{"formula": "Ge adatom on Mo(100)", "xc": "transition-state theory on r²SCAN+rVV10 with PBEsol's prefactor", "remark": "this method missed its lab check on barriers; the slab's magnetism may be an artefact; the prefactor is assumed, and may be tenfold off", "per-path rate constant for adatom exchange with a surface atom at 25 °C [s⁻¹]": 4.2e-21, "per-path rate constant for adatom exchange with a surface atom at 100 °C [s⁻¹]": 1.9e-14, "per-path rate constant for adatom exchange with a surface atom at 250 °C [s⁻¹]": 7.3e-07, "per-path rate constant for adatom exchange with a surface atom at 400 °C [s⁻¹]": 0.012}
{"formula": "SiO2(101) (α-cristobalite, 4.9 single silanols/nm²)", "case": "band of the torsion of OH bonded to Si (one mode per cell) at the reacting site before the step Zn-O-H* + Hf(NMe2)4 → Zn-O-Hf(NMe2)3* + HNMe2 (earlier: ZnMe2 binds at O-H and loses Me as CH4, then H2O replaces the grafted group's Me with OH, releasing CH4), 1.6 nm² cell", "xc": "rev-vdW-DF2", "remark": "not checked against measurements", "IR intensity per cell with the field normal to the surface [km/mol]": 0.5}
{"formula": "atomic Cl adsorbed on Ru/Si-terminated CsCl-type RuSi(110) precovered with 3.1 PF3 per nm²", "case": "0.97 nm² cell", "xc": "optB88-vdW//rev-vdW-DF2", "remark": "the same calculation in rev-vdW-DF2 missed its lab check on clean surfaces", "E_ads (negative if bound) [eV]": -2.95, "ΔE_ads relative to the clean surface (positive = weaker adsorption) [eV]": 0.04}
{"formula": "a 5-atom Pd cluster on bare TaC(100)", "case": "unreacted with the surface", "xc": "RPBE", "remark": "the same calculation in r2SCAN+rVV10 missed its lab check", "relative energy of the upright or heaped isomer with respect to the flat-lying isomer [eV]": -0.20}